Simulation summary

L12 Fe₃Ge was studied in PBE, from the Fermi surface, where its ⟨ħω_p⟩ equals 3.63 eV.